Calculated properties

outward diffusion of O at the Rh(111) surface, the most weakly bound atom of an adsorbed layer of 5.3 O atoms/nm² (3 per cell), with the others left on the surface, from its most stable site up to 2.15 Å deep to that on the surface
functional: BEEF-vdW on rescaled rev-vdW-DF2 geometries
remark: not checked against measurements
zero-point-exclusive overall barrier height: 0.06 eV

3-atom Rh nanocluster on the hydroxylated α-Al2O3(0001) surface carrying 15.3 bridging OH per nm², lowest form found, unreacted with the surface
functional: rev-vdW-DF2
remark: the same calculation in r2SCAN+rVV10 missed its lab check; a cluster changed between flat and heaped in this method; the flat form isn't level
binding energy per atom relative to isolated adatoms (positive = bound): 1.52 eV
E_detach (one atom to an isolated adatom): 2.59 eV
formation energy per atom with respect to bulk metal: 3.22 eV
per-atom atomisation energy of the adsorbed cluster into gas-phase atoms, leaving the clean slab: 2.90 eV

transition state of the gas-phase reaction MoO2Br2 + Si(OH)(OSiH3)3 → MoO(OSi(OSiH3)3)(OH)Br2, singlet path; second reactant: a molecular model of a lone silanol; surface modeled: silica
functional: ωB97X-D3(BJ)
magnitude of the imaginary wavenumber: 1393 1/cm
overall charge on the first reactant's atoms by Hirshfeld (stockholder) partitioning: 0.12 e

SiH3SiH2(a) → SiH3(a) + SiH2(a) on the molybdenum (110) surface
functional: optB88-vdW//rev-vdW-DF2
remark: the same calculation in rev-vdW-DF2 missed its lab check; the saddle is mainly another motion than the bond's breaking; further bonds break past the saddle
forward barrier E_a,fwd, referenced to the adsorbed reactant: 0.30 eV